Computed values

The reaction O-Hf(NEt2)3* → O-Hf(NEt2)(NEtCHMe)* + HNEt2 (hydrogen transfer between ligands; following O-H* + Hf(NEt2)4 → O-Hf(NEt2)3* + HNEt2; the grafted Hf is bonded to one O and one OH of the surface) on α-cristobalite SiO2(101) with 4.9 single silanols per nm² (1.63 nm² cell) was studied in transition-state theory on r2SCAN+rVV10 (remark: not checked against measurements; the products lie above the transition state), where its log10 of the rate constant of crossing the barrier in s⁻¹ (100 °C) equals -5.9, its log10 of the rate constant of crossing the barrier in s⁻¹ (200 °C) equals -1.9, its log10 of the rate constant of crossing the barrier in s⁻¹ (300 °C) equals 0.7 and its log10 of the rate constant of crossing the barrier in s⁻¹ (400 °C) equals 2.5.

The reaction Cl* + H* → HCl(g) (recombinative desorption) at neighbouring atoms of two dimers in one row (Ge-Cl and Ge-H) on otherwise clean Si(001)-2×1, with its top layer of Ge (2.36 nm² cell) was studied in transition-state theory on RPBE//r2SCAN+rVV10 (remark: r2SCAN+rVV10 missed its lab check on barriers; the products lie above the transition state), where its log10 of the rate constant of crossing the barrier in s⁻¹ (400 °C) equals 4.7, its log10 of the rate constant of crossing the barrier in s⁻¹ (600 °C) equals 6.6, its log10 of the rate constant of crossing the barrier in s⁻¹ (800 °C) equals 7.8 and its log10 of the rate constant of crossing the barrier in s⁻¹ (1000 °C) equals 8.6.

Within transition-state theory on r2SCAN+rVV10, the etch step (*Si)3SiH + HF(g) + H2O(g) → (*Si)3SiF + H2(g) + H2O(g) (HF replacing H, with H2O as the proton's relay) on Si(111):H with one H per top Si (simulation cell with a 1.15 nm² cross-section parallel to the surface) (remark: this method missed its lab check on barriers) is found to have a log10 of the rate constant of crossing the barrier in s⁻¹ (from the adsorbed state, 25 °C) of -7.0, a log10 of the rate constant of crossing the barrier in s⁻¹ (from the adsorbed state, 250 °C) of 0.4 and a log10 of the rate constant of crossing the barrier in s⁻¹ (from the adsorbed state, 600 °C) of 4.3.